Q: What does DFT-r2SCAN give for Au1 Ca2 Cl1 O2 (#166) (biaxially strained by +1% in the (0001) plane)?
A: The effective mass of electrons is 0.58 m_e.